First-principles data

[transition-state theory on ωB97M-V//r2SCAN+rVV10] a-Al2O3 with an OH site density of 7.2 sites/nm², reaction O-H* + PH2(tBu) → O-PH(tBu)* + H2 (PH2(tBu) = (tert-butyl)phosphine), 10 Pa gas pressure, 1.11 nm² cell (remark: r2SCAN+rVV10 missed its lab check on sticking probabilities; a lower path may exist; one patch of a glass that a learned potential made; the slab has a lower form; with estimated vibrations): Arrhenius activation energy referenced to the adsorbed state at 250 °C = 2.56 eV, log10 of the forward rate constant from the adsorbed state (s⁻¹) at 250 °C = -13.0, log10 of the reverse rate constant in s⁻¹ at 250 °C = -8.9, log10 of the probability of reaction per gas-surface collision at 250 °C = -22.2
[HSE06 on r2SCAN+rVV10 geometries] a free-standing (110) film of 8 cation layers cut from tetragonal (P42/nmc) Hf0.5Zr0.5O2, indexed on a 3.6 × 3.6 × 5.2 Å cell, Hf and Zr in alternate planes, with 2 H2O taken up on each face per 26 Å² cell (remark: the same calculation in r2SCAN+rVV10 missed its lab check; it may have no barrier to the lower form; only metastable): surface energy (mean of both faces, relative to the crystal and free H2O at 0 K) = -0.1 J/m², E_ads per H2O on the clean slab (negative if exothermic) = -1.438 eV
[rev-vdW-DF2] gaseous WCl5 in the saturated vapor over solid W2Cl10, molecular solid, space group P-1, 1 formula unit in the primitive cell, assumed isostructural with the molybdenum analog (remark: this method missed its lab check on differences between like compounds; melting and decomposition are ignored; the crystal's vibrations may need more k-points; the crystal's electronic state is unsure; this functional's sublimation energies depend on the pseudopotentials): mole fraction x at the 1 Torr vapor-pressure temperature = 1
[scalar-relativistic r2SCAN] an isolated pair of neutral B and Sn atoms, lowest electronic state found, the interaction energy over the bare nuclei's repulsion (remark: not checked against measurements): screening function at r = 0.4 Å = 0.110, screening function at r = 0.45 Å = 0.0921, screening function at r = 0.5 Å = 0.0773, screening function at r = 0.6 Å = 0.0534, screening function at r = 0.7 Å = 0.0365, screening function at r = 0.8 Å = 0.0254
[LAK on r2SCAN geometries] amorphous In-Ga-Zn oxide (In:Ga:Zn = 10:1:1), O atom (bonded to 2 In and 1 Ga at 1.83 to 2.14 Å), defect-free, quenched sample 4 (remark: such values missed their lab check; a learned potential made the glass): ¹⁷O C_Q = 4.93 MHz
[r2SCAN+rVV10//rev-vdW-DF2] SiH3 adsorbed on Ni/Si-terminated NiSi(111) precovered with 1.9 acac per nm², 1.54 nm² cell, acac: acetylacetonate (remark: the same calculation in rev-vdW-DF2 missed its lab check on clean surfaces): reaction energy of formation from gaseous SiH4 and gaseous H2 = -0.86 eV
[DFT (PBEsol)] Pd2Ga (Pnma), r2SCAN structure, axes b < a < c: specific Sharvin conductance, (111) plane = 0.583 ×10¹⁵ S/m²
[r2SCAN+rVV10] HCOOH on clean Co(0001), molecular adsorption, coverage 1.19 nm⁻²: E_def,surf = 0.12 eV, deformation energy of the adsorbate = 0.09 eV, adsorbate-slab interaction energy, excluding deformation energies = -1.00 eV, change in nonlocal dispersion energy on adsorption = -0.23 eV, ZPE change on adsorption = 0.01 eV, highest-frequency harmonic mode of the adsorbate = 3086 1/cm
[r2SCAN+rVV10] methylated amorphous SiO2 with 2.8 × 10¹⁴ Si-CH3/cm² and 1.4 × 10¹⁴ OH/cm² (SiOCH model), reaction Ru(tmm)(CO)3 → Ru(tmm)(CO)2* + CO (Ru(tmm)(CO)3 = tricarbonyl(trimethylenemethane)ruthenium) at a full inhibitor layer of bis(dimethylamino)dimethylsilane (bound by SiMe2(NMe2)2 + H* → SiC4H12N* + C2H7N; 0.7 per nm²), A = 1.45 nm² per cell (remark: not checked against measurements; one patch of a glass that a learned potential made; the slab may have a lower form): reaction energy including product desorption, relative to the separated reactants = 1.37 eV
[transition-state theory on r2SCAN-D4//PBE0-D3(BJ)] the gas-phase reaction Ru(acac)2(CO)2 + NH3 → Ru(NH2)(acac)(CO)2 + Hacac, acac: acetylacetonato (remark: not checked against measurements; the saddle lies below the separated products; a lower saddle may have been missed; the barrier from the reactants' complex may be much higher): base-10 logarithm of the per-molecule reaction rate in s⁻¹ at 200 °C and p(co-reactant) = 100 Pa = -8.1, base-10 logarithm of the per-molecule reaction rate in s⁻¹ at 300 °C and p(co-reactant) = 100 Pa = -6.2, base-10 logarithm of the per-molecule reaction rate in s⁻¹ at 400 °C and p(co-reactant) = 100 Pa = -4.9
[transition-state theory on rev-vdW-DF2//r2SCAN+rVV10] pristine Mo(110), bis(cyclopentadienyl)dihydridomolybdenum adsorbed on a full inhibitor layer of (dimethylamino)trimethylsilane (bound by SiMe3(NMe2) → SiC5H14N* + ½ H2; 2.0 per nm²), less one molecule per cell,, A = 1.54 nm² per cell (remark: not checked against measurements; with estimated vibrations): activation energy for molecular desorption from the Arrhenius equation at 250 °C = 2.60 eV, log10[k_des,mol (s⁻¹)] at 150 °C = -12.5, log10[k_des,mol (s⁻¹)] at 250 °C = -6.5, log10[k_des,mol (s⁻¹)] at 350 °C = -2.5
[HISS] V_O–F complex near the a-HfO2/a-InGaZnO4 interface, a-InGaZnO4 side of interface 1, d = 0.8 Å (remark: one site in one model; includes a wider rearrangement of the stack; not checked against measurements): F binding energy at fixed charge state q = +1 (free-atom reference, positive = bound) = 6.06 eV
[PBE0-D3(BJ)] gas-phase reaction Nb(NMe2)5 → Nb(NMe2)4 + NMe2 (remark: not checked against measurements): bond dissociation enthalpy (BDE) at 298 K = 199.1 kJ/mol, ΔrS(298 K, 1 bar) = 216 J/(mol K)
[DD-PBE0 on HSE06 geometries] monoclinic hafnium oxide (#14), Hf interstitial (Hf_i), charge -1, spin 1/2, about C1 symmetry, nucleus: Hf with 7 O at 2.04 to 2.25 Å, 5.16 Å from the atom with the most spin: Voronoi atomic spin population ρ = 0.010 electrons
[r2SCAN+rVV10] ferroelectric orthorhombic (Pca2_1) Hf0.25Zr0.75O2 with 3.12% uncompensated oxygen vacancies (per O site), 0 GPa, one Zr24Hf8O62 quasirandom supercell, lowest of the unconstrained ferroelectric switching paths found, 32 formula units: transition-state cell volume normalized per cation site = 33.65 Å^3, calculated band gap E_g (at the transition state) = 1.2 eV
[LDA on r2SCAN geometries] cadmium sulfide (#186), extrinsic stacking fault on (0001) (remark: not checked against measurements): planar fault energy = 6.9 mJ/m²
[r2SCAN+rVV10] shorted parallel-plate capacitor made of (0001)-oriented WZ Al0.67Sc0.33N and (111)-oriented, silicon-terminated NiSi2 electrodes, 8 cation planes thick, ordered alloy with zigzag chains of the rarer cation, fluorite-type NiSi2 strained to fit the film, abrupt single-domain model, polarized from bottom to top, with one N moved from the film's outermost layer into the electrode at the top interface, one per 83 Å², neutral cell (remark: not checked against measurements): defect-to-bottom-electrode electron transfer (Bader, electrode atoms only) = -0.11, ΔN_e (Bader, defect to top electrode's own atoms) = -0.65, Bader charge of the moved N = -2.18 e, depth of the moved N past the electrode's first metal plane = 2.55 Å
[DD-RSH-CAM] trigonal lithium niobate, Mg incorporated on the Li sublattice (Mg_Li): nearest-neighbour Mg–O distance, charge state +1 = 2.05 Å, Δr(Mg) from the lattice site, q = +1 = 0.06 Å, nearest-neighbour Mg–O distance, charge state 0 = 2.05 Å, Δr(Mg) from the lattice site, q = 0 = 0.09 Å
[PBEsol on HSE06 geometries] zinc-blende Si0.5Ge0.5 (#216), B–vacancy defect pair (B_Si–v_Si), an ordered alloy, charge -1, spin 1, about Cs symmetry, nucleus: Ge with 3 Si at 2.42 Å, with the most spin: Voronoi atomic spin population ρ = 0.245 electrons
[r2SCAN meta-GGA] amorphous In2O3 (a-In2O3), O atom (bonded to 4 In; 3.83 Å from the defect) at interstitial H (charge -1; as a hydroxyl; nearest metals In at 2.2 Å, In at 2.4 Å, In at 2.5 Å, In at 3.0 Å and In at 3.4 Å) (remark: not checked against measurements; a learned potential made the glass; it may ionize in a larger cell; metals trap two of the electrons, and in HSE06 such forms are almost never as stable as charge +1; without the cell's charged background, about 0.2 eV higher per unit of positive charge; with the core hole its sign may differ): initial-state O 1s binding energy relative to the average for oxygen in the defect-free film = -0.05 eV, O 1s BE shift (initial state only, same atom, defective minus pristine) = -0.12 eV
[rev-vdW-DF2] atomic O adsorbed on Ni-terminated δ-Ni2Si(100) (axes b < a < c): net QTAIM charge on the adsorbate = -1.30 e, ΔΦ_ads at an area of 1.05 nm² per adsorbate = 0.24 eV, harmonic ν_max of the adsorbate = 684 1/cm
[DLPNO-CCSD(T)/CBS//B3LYP-D4 plus ωB97M-V/SMD solvation] aqueous reaction of HF with B(OH)2-OSi(OH)3 (a model cluster for borosilicate glass) that breaks the B–O bond, 3 additional explicit water molecules, 1 M etchant, associative mechanism (remark: this method missed its lab check; in ωB97M-V/SMD it lies below a neighboring minimum, so is no barrier from that side): relative Gibbs energy of TS2 (hydrogen transfer, 25 °C, separated reactants as zero) = 36.7 kJ/mol
[HSE06 + Boltzmann transport with a constant mean free path] CsCu4Se3 (#123), r2SCAN-relaxed structure (remark: the same calculation in r2SCAN missed its lab check; so anisotropic that a polycrystal's value can lie far from the mean): apparent Hall density at T = 295 K based on the magnitude of the average R_H = 0.657 ×10²² cm⁻³, μ_H/λ at 295 K (mean free path λ in nm) = 2.87 cm2/V·s
[r2SCAN-D4//ωB97X-D3(BJ)] gaseous CS, name: carbon monosulfide (remark: this method's mean absolute error is over its lab check's limit): ionization energy without geometry relaxation = 11.19 eV